{"compound": "TaTi3Si4", "space_group": "Pmmm", "system": "Zr_{Ta} center, 1 out of 4", "method": "vdW-DF-C09", "D(E) averaged from about 0.4 eV below to about 0.4 eV above E_F [states/eV per atom]": 0.603}
{"compound": "CdTl2In2As4Se", "space_group": "R3m", "method": "B3LYP+D3(BJ)", "calculated electronic band gap [eV]": 0.00}
{"compound": "ThSbTe", "space_group": "P4/nmm", "method": "PBEsol", "D(E) averaged from about 0.4 eV below to about 0.4 eV above E_F [states/eV per atom]": 0.537}
{"compound": "Zr4Pd2O", "space_group": "Fd-3m", "system": "C substituting for O, 1 in 4", "method": "PBEsol", "D(E) averaged from about 0.4 eV below to about 0.4 eV above E_F [states/eV per atom]": 0.923}
{"compound": "D03 Mg3Pr", "method": "PBEsol", "remark": "not the ground state", "maximum site-projected spin moment [μ_B]": 2.213}
{"compound": "MgSnSSe(11-20) slab", "space_group": "R3m", "system": "t_film = 7.8 Å", "method": "PBE", "remark": "doubtful: it includes the strain energy of another functional's geometry", "surface energy [J/m^2]": 0.26}
{"compound": "HfNF(100) slab", "space_group": "Pmn2_1", "system": "t_film = 8.3 Å", "method": "PBE", "average nearest-neighbor distance [Å]": 2.034, "z_max − z_min of the slab's atomic positions [Å]": 6.717, "closest atom–atom distance [Å]": 1.938}
{"compound": "Pd4Ni2Sn3", "space_group": "Amm2", "method": "optB88-vdW", "E_f [eV per atom]": -0.28}
{"compound": "NbMo2ReS8", "space_group": "Pm", "method": "PET-MAD-S 1.6+D3(BJ) (machine-learned potential)", "bulk modulus K [GPa]": 54}
{"compound": "YInN2", "space_group": "I41/amd", "system": "(001) surface, 11.6 Å film", "method": "PBEsol", "average nearest-neighbor distance [Å]": 2.287, "z_max − z_min of the slab's atomic positions [Å]": 9.334, "closest atom–atom distance [Å]": 2.244}
{"compound": "InGaBP3(11-20) slab", "space_group": "P3m1", "system": "t_film = 7.5 Å", "method": "PBEsol", "surface energy [J/m^2]": 0.41}
{"compound": "Ta2Nb4C3", "space_group": "Cm", "system": "Sn_{Ta} center (site 2 of 2), 1 out of 6", "method": "PBE", "D(E) averaged from about 0.4 eV below to about 0.4 eV above E_F [states/eV per atom]": 0.400}